Simulation summary

LDA gives L10 PtMn(110) (10.1 Å film) (remark: not the ground state) a net magnetization of 2.18 μB/atom.
PBE gives zinc-blende aluminium phosphide(110) (9.7 Å film) a mean nearest-neighbour (NN) spacing of 2.358 Å, a film thickness t from the outermost nuclear positions of 8.151 Å and a shortest interatomic distance of 2.333 Å.
PBE predicts that monoclinic tungsten diphosphide [C2/m] has an enthalpy of formation of -0.39 eV atom⁻¹.
WC predicts that orthorhombic Zr$_{4}$CN [Cmmm] has a density of states N(E) averaged over approximately E$_{F}$ ± 0.2 eV of 0.631 states/eV per atom.